DFT results

Task: estimate the PET-OMat-S (machine-learned potential) result for rhombohedral Be₂Mg₃Se₂Te₃ in R3m, #160 (-1% equibiaxial strain in (0001)).
Answer: average volume per atom 26.5 Å^3/atom

Task: estimate the rVV10 result for trigonal SSe₇Sn₃Ti in P3m1, #156 (remark: without LO-TO splitting).
Answer: highest-frequency Γ mode without LO–TO splitting 294 cm^-1

Q: What does r2SCAN give for triclinic La₂PdPtY₃ in P1̄, #2 (-0.75% equibiaxial strain in (001))?
A: The lattice parameter a is 6.600 Å, the unit-cell parameter b is 7.483 Å, the c-axis length is 8.831 Å, the density ρ is 7.087 g/cm³, the ⟨dNN⟩ is 2.915 Å and the distance from yttrium to the closest atom in its first coordination shell is 2.839 Å.

Task: estimate the PET-MAD-S 1.6 (machine-learned potential) result for rock-salt YP in Fm-3m.
Answer: compression modulus 81 GPa

Task: estimate the r2SCAN result for tetragonal Pb₄SeTe₄Zn in I4/mmm, #139.
Answer: me* 0.25 m_0

Q: What does r2SCAN+rVV10 give for rhombohedral GeSbScSe₄ in R3m, #160 (+0.8% equibiaxial strain in (0001))?
A: The εzz (z normal to the (0001) plane) is -0.843 %.

Q: What does PBEsol give for rhombohedral InScTe₂ in R3̄m, #166?
A: The elastic constant C13 is 25.86 GPa, the elastic constant C33 is 65.93 GPa, the elastic constant C44 is 35.72 GPa, the Poisson's ratio (Voigt–Reuss–Hill average) is 0.232, the aggregate compressional wave velocity VP is 3.450 km/s and the speed of sound (shear waves, polycrystal) is 2.037 km/s.

Task: estimate the HSE06 result for rhombohedral InLu₃O₆ in R3̄, #148.
Answer: calculated bandgap energy 4.88 eV

Task: estimate the rVV10 result for monoclinic C₁₆H₆F₄N₂O₂ in P2₁/c, #14.
Answer: lowest zone-center optical phonon frequency (negative if imaginary) 42.98 cm^-1

Task: estimate the TM result for ReIr8 in I4/mmm.
Answer: electronic DOS in a window of about ±0.2 eV centered on the Fermi energy 0.731 states/eV per atom

Task: estimate the PBEsol result for hexagonal CoSnTa in P6̄2m, #189.
Answer: formation energy from the elements -0.08 eV atom⁻¹

Q: What does HSE06 give for tetragonal Pt₄RhSc₅ in P4/mmm, #123?
A: The calculated bandgap energy is 0.00 eV.

Q: What does GFN1-xTB (tight binding) give for hexagonal MoS₄W in P6̄m2, #187 (P6̄m2 configuration, 50% heteroatomic pairs) (remark: doubtful: it relaxed to a cell whose proportions differ from the given one's by over 8%)?
A: The average volume per atom is 17.3 Å^3/atom.

Task: estimate the PBEsol result for cubic Fe₄PdPt in F4̄3m, #216.
Answer: compression modulus 213 GPa

Q: What does PET-OMAD-S (machine-learned potential) give for tetragonal CuPdSn₄ in P4/mmm, #123?
A: The average volume per atom is 22.0 Å^3/atom.

Q: What does PBEsol give for monoclinic S₂Se₂V₅ in C2/m, #12 (+3.6% equibiaxial strain in (001))?
A: The electronic DOS in a window of about ±0.2 eV centered on the Fermi energy is 0.701 states/eV per atom, the elastic strain energy is 28.88 meV per atom and the half-trace of the in-plane stress tensor (compression negative) is 8.414 GPa.

Q: What does LDA give for TiPt2Al in Fm-3m?
A: The average volume per atom is 14.7 Å^3/atom.

Q: What does SevenNet-l3i5 (machine-learned potential) give for tetragonal AlCa₂O₄ in I4/mmm, #139?
A: The formation energy from the elements is -2.72 eV atom⁻¹.

Task: estimate the r2SCAN result for tetragonal AsCrNi₆ in P4/mmm, #123 (with the lattice vectors of CrNi₆Sb).
Answer: largest local magnetic moment (spin contribution) 3.069 μB

Q: What does r2SCAN give for orthorhombic Ge₃Mg₆Si in Imma, #74?
A: The density ρ is 3.338 g/cm³, the ⟨dNN⟩ is 2.648 Å, the lattice parameter a is 8.073 Å, the unit-cell parameter b is 9.840 Å and the c-axis length is 9.813 Å.

Task: estimate the DSH result for triclinic C₄H₅N₃O₂ in P1, #1 (uniaxial [100] strain of +1.5%).
Answer: calculated bandgap energy 5.10 eV

Task: estimate the PBEsol result for tetragonal CdGeK₂Te₄ in I4̄2m, #121.
Answer: average volume per atom 31.9 Å^3/atom

Q: What does PBEsol give for Fe6CN2 in P-31m (at 10 GPa)?
A: The lattice parameter a is 4.601 Å, the c-axis length is 4.282 Å, the density ρ is 7.933 g/cm³, the ⟨dNN⟩ is 1.871 Å, the distance from nitrogen to the closest atom in its first coordination shell is 1.870 Å and the longest N–neighbour distance in the first coordination sphere is 1.870 Å.

Q: What does PBEsol give for tetragonal BiNi₃ in I4/mmm, #139 (remark: without LO-TO splitting)?
A: The highest-frequency Γ mode without LO–TO splitting is 220 cm^-1.

Q: What does r2SCAN give for monoclinic Al₄CoIr₂ in C2/m, #12?
A: The mean bond length between the Al site and its 5 nearest neighbours is 2.532 Å.

Task: estimate the SevenNet-0 (machine-learned potential) result for rhombohedral cesium hexafluoroiodate(V) in R3̄m, #166.
Answer: lowest zone-center optical phonon frequency (negative if imaginary) -141.3 cm^-1

Q: What does r2SCAN give for Ag8In3Au in R3m?
A: The formation energy from the elements is 0.06 eV atom⁻¹.

Q: What does MS-PBEl give for monoclinic LuN₃W in C2/m, #12 (remark: doubtful: it includes the strain energy of another functional's geometry)?
A: The formation energy from the elements is -0.79 eV atom⁻¹.

Q: What does MACE-MPA-0 (machine-learned potential) give for LaCu2As2 in P-3m1 (remark: without LO-TO splitting)?
A: The highest-frequency Γ mode without LO–TO splitting is 177 cm^-1.

Task: estimate the GLLB-SC result for Pb2Ti4O9F2 in C2/m (-1% biaxial strain in the (010) plane).
Answer: me* 2.09 m_0

Q: What does r2SCAN give for rhombohedral BaCdSeTe in R3m, #160?
A: The average volume per atom is 32.4 Å^3/atom.

Task: estimate the B1WC result for ZnIn2CdF6 in P4/mmm (at 3 GPa).
Answer: calculated Eg^dir 3.933 eV